First-principles data

Task: estimate the r²SCAN result for rutile-like manganese dicyanamide.
Answer: 3d-projected electron count per Mn site in the occupied bands 5.2, occupied Mn 3d band center relative to the valence band maximum -1.87 eV, 2p-projected electron count per C site in the occupied bands 1.8, occupied C 2p band center relative to the valence band maximum -5.15 eV, 2p-projected electron count per N site in the occupied bands 3.5 and occupied N 2p band center relative to the valence band maximum -4.52 eV

Task: estimate the r²SCAN+rVV10 result for Cs₃PaCl₇ (Cm, monoclinic).
Answer: 5p-projected electron count per Cs site in the occupied bands 6.0, occupied Cs 5p band center relative to the valence band maximum -8.68 eV, 6d-projected electron count per Pa site in the occupied bands 2.1, 5f-projected electron count per Pa site in the occupied bands 1.8, occupied Pa 5f band center relative to the valence band maximum -1.55 eV and 3p-projected electron count per Cl site in the occupied bands 5.5

Q: What does r²SCAN give for YNiGa₃Ge (I4mm, tetragonal)?
A: The 4d-projected electron count per Y site in the occupied bands is 2.3, the centre of gravity of the occupied Y 4d states with respect to the Fermi energy is -3.16 eV, the 3d-projected electron count per Ni site in the occupied bands is 8.9, the centre of gravity of the occupied Ni 3d states with respect to the Fermi energy is -2.62 eV, the 4s-projected electron count per Ga site in the occupied bands is 1.1 and the centre of gravity of the occupied Ga 4s states with respect to the Fermi energy is -6.81 eV.

Task: estimate the r²SCAN result for DyPtP (P-6m2, hexagonal).
Answer: 5d-projected electron count per Dy site in the occupied bands 2.1, centre of gravity of the occupied Dy 5d states with respect to the Fermi energy -3.22 eV, 5d-projected electron count per Pt site in the occupied bands 8.9, centre of gravity of the occupied Pt 5d states with respect to the Fermi energy -4.05 eV, 3p-projected electron count per P site in the occupied bands 3.8 and centre of gravity of the occupied P 3p states with respect to the Fermi energy -4.15 eV